Computed values

Task: estimate the AM05 result for a neutral Sb-on-In antisite in Au2AgInSb in P3m1 (30-atom cell, from the pure elements) (remark: doubtful: it includes the strain energy of another functional's geometry).
Answer: defect formation energy 0.3 eV

Task: estimate the r2SCAN+D3(BJ) result for a neutral Te vacancy (site 3 of 3) in ordered GaTe0.375Se0.5S0.125 in Pm (32-atom supercell, elemental reference states).
Answer: defect formation energy 2.8 eV

Task: estimate the HSE06 result for a neutral Pd-on-Sc antisite (8-fold site) in Sc4PdGa3 in P4/mmm (32-atom cell, from the pure elements) (remark: doubtful: it includes the strain energy of another functional's geometry).
Answer: defect formation energy -0.1 eV

Q: What does HSE06 give for a neutral Nb vacancy (next to 1 Ge, 7 Mo and 6 Nb) in Nb6Mo5Ge in C2/m (24-atom supercell, elemental reference states) (remark: doubtful: it includes the strain energy of another functional's geometry)?
A: The defect formation energy is 4.9 eV.

Q: What does HSE06 give for a neutral W vacancy (site 1 of 2) in W2Ru5Co in Amm2 (32-atom cell, from the pure elements) (remark: doubtful: it includes the strain energy of another functional's geometry)?
A: The defect formation energy is 4.2 eV.

Task: estimate the HSE06 result for a neutral Zr-on-V antisite in VZrCN in R-3m (32-atom cell, from the pure elements) (remark: doubtful: it includes the strain energy of another functional's geometry).
Answer: defect formation energy -2.3 eV

Task: estimate the PBEsol result for a neutral Cd vacancy in ordered Cd0.25Hg0.5Zn0.25Te in P1 (32-atom supercell, elemental reference states).
Answer: defect formation energy 2.0 eV

Q: What does LDA give for neutral Bi on the Te site (3-fold site) in a sheet of ordered BiSbSe1.5Te1.5 (20-atom supercell, elemental reference states) (remark: doubtful: it includes the strain energy of another functional's geometry)?
A: The defect formation energy is 1.5 eV.

Task: estimate the HSE06 result for a neutral Al vacancy in ordered ZrPtGa0.5Al0.5 in P-6m2 (36-atom supercell, elemental reference states) (remark: doubtful: it includes the strain energy of another functional's geometry).
Answer: defect formation energy 2.5 eV

Q: What does MACE-MPA-0 (machine-learned potential) give for neutral Cu on the Ga site (site 3 of 3) in ZrCu6Ga6 in C2/m (26-atom supercell, elemental reference states)?
A: The defect formation energy is 0.5 eV.

Q: What does HSE06 give for a neutral Se vacancy (site 2 of 2) in La5AlSe8 in I-4 (28-atom supercell, elemental reference states) (remark: doubtful: it includes the strain energy of another functional's geometry)?
A: The defect formation energy is 4.1 eV.

Task: estimate the r2SCAN+D3(BJ)-ATM result for a neutral S vacancy (site 4 of 6) in Cd7S6Se in R3m (42-atom cell, from the pure elements) (remark: doubtful: it includes the strain energy of another functional's geometry).
Answer: defect formation energy 3.3 eV

Q: What does LDA give for neutral Cu in an interstitial position in In6PAs5 in R3 (24-atom supercell, elemental reference states) (remark: doubtful: it includes the strain energy of another functional's geometry)?
A: The defect formation energy is 1.4 eV.

Q: What does PBEsol give for neutral Sr on the Pt site in SrPt2Cd4 in P4_2/mnm (28-atom supercell, elemental reference states)?
A: The defect formation energy is 1.9 eV.

Task: estimate the HSE06 result for a neutral Sb vacancy in Ca2MgSbBi in Cmc2_1 (30-atom supercell, elemental reference states) (remark: doubtful: it includes the strain energy of another functional's geometry).
Answer: defect formation energy 3.8 eV

Q: What does WC give for a neutral Li vacancy in Li2FeAlO4 in Pmn2_1 (32-atom supercell, elemental reference states) (remark: doubtful: it includes the strain energy of another functional's geometry)?
A: The defect formation energy is 4.5 eV.